Task: estimate the DFT (PBEsol) result for ordered Sr0.5Ba0.5F2 (space group P4/mmm, No. 123).
Answer: ρ 4.709 g/cc, mean distance to the closest neighbouring atom 2.549 Å, a 4.203 Å, c-axis length 6.007 Å and average nearest-neighbor distance at the 8-coordinate Ba site 2.637 Å

Q: What does WC give for cubic niobium carbide?
A: The density of electronic states g(E) within roughly 0.2 eV on either side of the Fermi level is 0.363 states/eV per atom and the mean carrier speed at the Fermi energy is 8.131 10⁵ m/s.

Q: What does SevenNet-0 (machine-learned potential) give for GaBSb2 (space group R3m, No. 160)?
A: The formation enthalpy is 0.26 eV/atom.

Task: estimate the DFT (PBEsol) result for Ca3MnO4 (space group C2/m, No. 12).
Answer: shortest O–neighbor distance in the first coordination shell 2.282 Å and maximum distance from O to its first-shell neighbors 2.400 Å

Task: estimate the PET-OMat-S+D3(BJ) (machine-learned potential) result for InSc5GaN7 (space group Cm).
Answer: formation enthalpy -1.50 eV/atom

Task: estimate the PBE0@PBE result for In3Ga2AlP6 (space group Cm) (+2% uniaxial strain along [100], other dimensions held).
Answer: calculated direct band gap 2.167 eV

Task: estimate the r2SCAN+rVV10 result for TiGe (space group F-43m, No. 216) (at the lattice parameters of SnGe).
Answer: calculated direct band gap 0.589 eV

Task: estimate the MACE-MPA-0 (machine-learned potential) result for NbAg (space group Cmmm, No. 65) (remark: doubtful: it relaxed to a cell whose proportions differ from the given one's by over 8%).
Answer: incompressibility 139 GPa

Task: estimate the SevenNet-0 (machine-learned potential) result for NiPdGe2 (space group P21/m).
Answer: formation enthalpy -0.39 eV/atom

Q: What does PW91 give for ZrTiInN (space group P-6m2, No. 187) (-2.25% biaxial strain in (0001), no Poisson relaxation)?
A: The density of electronic states g(E) within roughly 0.2 eV on either side of the Fermi level is 0.454 states/eV per atom.

Task: estimate the AM05 result for antiperovskite Mn3GaC (FM).
Answer: calculated electronic band gap 0.00 eV

Q: What does DFT (r2SCAN) give for Ti3CN2 (space group C2/m, No. 12) (ordered C2/m structure)?
A: The ρ is 5.222 g/cc, the mean distance to the closest neighbouring atom is 2.118 Å, the a is 5.226 Å, the b-axis length is 9.051 Å, the c-axis length is 5.238 Å and the β angle of the conventional unit cell is 109.5 degrees.